Task: estimate the r2SCAN+U+rVV10 result for FeWCl5 in C2/m.
Answer: largest atomic moment 3.59 μB and magnetisation 0.49 T

Task: estimate the r2SCAN+rVV10 result for palladium(III) chloride in C2/c.
Answer: largest atomic moment 0.88 μB and magnetisation 0.13 T

Q: What does DFT (r2SCAN) give for ZrMn in P4/mmm (remark: the magnetic order is undecided)?
A: The largest atomic moment is 3.65 μB, the magnetisation is 0.00 T, the size of the spin polarisation at Fermi level is 0.0 % and the lead of parallel spins over the best other order is -1 meV per magnetic atom.

Task: estimate the r2SCAN+U result for LiFeO2 in P63mc.
Answer: largest atomic moment 4.00 μB, magnetisation 0.00 T and lead of parallel spins over the best other order -4 meV per magnetic atom
Experimentally, LiFeO2 (tetragonal, I41/amd) has an ordered moment of 4.5 μB (for Fe, 77 K).

Q: What does r2SCAN+U give for CrZrF6 in P-1?
A: The largest atomic moment is 3.16 μB, the magnetisation is 0.00 T and the lead of parallel spins over the best other order is -1 meV per magnetic atom.

Q: What does DFT (PBE) give for U3Fe2Si7 in Cmmm?
A: The largest atomic moment is 1.71 μB, the magnetisation is 0.00 T, the size of the spin polarisation at Fermi level is 0.0 % and the lead of parallel spins over the best other order is -8 meV per magnetic atom.

Q: What does DFT (r2SCAN) give for MnFeO4 in P312?
A: The largest atomic moment is 3.79 μB, the magnetisation is 0.21 T, the size of the spin polarisation at Fermi level is 100 % and the lead of parallel spins over the best other order is -77 meV per magnetic atom.

Q: What does DFT (r2SCAN) give for NiUS3 in Pnma?
A: The largest atomic moment is 1.92 μB, the magnetisation is 0.25 T, the size of the spin polarisation at Fermi level is 72 % and the lead of parallel spins over the best other order is 5 meV per magnetic atom.

Task: estimate the DFT (PBE) result for BaCaGd2O5 in Cmcm.
Answer: largest atomic moment 6.76 μB, magnetisation 0.00 T and lead of parallel spins over the best other order -5 meV per magnetic atom

Task: estimate the DFT (PBE) result for Ba2SrIrO6 in C2/m.
Answer: largest atomic moment 1.10 μB, magnetisation 0.00 T and lead of parallel spins over the best other order -59 meV per magnetic atom

Q: What does DFT (PBE) give for LiCaN2 in P6_3/mmc?
A: The largest atomic moment is 0.21 μB, the magnetisation is 0.00 T, the size of the spin polarisation at Fermi level is 0.0 % and the lead of parallel spins over the best other order is -13 meV per magnetic atom.

Q: What does DFT (r2SCAN) give for NiIr2 in P4/mmm?
A: The largest atomic moment is 0.58 μB, the magnetisation is 0.22 T, the size of the spin polarisation at Fermi level is 5 % and the lead of parallel spins over the best other order is 8 meV per magnetic atom.